Computed values

Crystal, Case, Theory, Interatomic distance r(Nb-N) for the bond to the departing group [Å], Magnitude of the imaginary wavenumber [cm-1]
third transition state in the aqueous cleavage of the Nb-N bond of NbO(OH)2-NHNbO(OH)2 (a cluster model of the oxidised surface of a nitride of Nb) by H3PO4, "3 further explicit waters, etchant at 1 mol/L, a path on which the metal first binds the new group; at this point: Nb-N breaks", B3LYP-D4/C-PCM, 2.996, 46